DFT results

crystal & system & functional & Bader charge of the Ti atom (defect charge +3) [e] & Bader charge of the Ti atom (defect charge +2) [e] \\
\hline
cadmoselite (CdSe) & Ti$_{i}$ center & r2SCAN+rVV10 & 1.60 & 1.36 \\